potassium hexafluororuthenate(V) (KRuF6) (space group P312)
functional: HSE06
calculated band gap: 3.8 eV

MnNiTe4 (space group P2/m)
functional: rVV10
atomic volume: 25 Å^3/atom

MgCu2In2S5 (space group Cm), +1.5% isotropic strain within the (010) plane
functional: r2SCAN+D4
atomic volume: 22 Å^3/atom

Ag2Zn2AlGaTe6 (space group P1)
functional: PBEsol
formation energy: -0.3 eV/atom

SrAlLaIn (space group P4mm)
functional: PET-MAD-S 1.6 (machine-learned potential)
atomic volume: 31 Å^3/atom

Sc2Ni2Si (space group Immm), -1.5% isotropic strain within the (001) plane
functional: r²SCAN
lowest zone-center optical phonon frequency (negative if imaginary): 163.9 1/cm

Ti3Co2Ga3 (space group P-62m)
functional: MACE-MPA-0 (machine-learned potential)
atomic volume: 14 Å^3/atom

Cs2Cd2SSe2 (space group C2/m), constrained to the Rb2Cd2SSe2 lattice
functional: PBEsol
remark: without LO-TO splitting
highest phonon wavenumber at q = 0 (without LO–TO splitting): 344 1/cm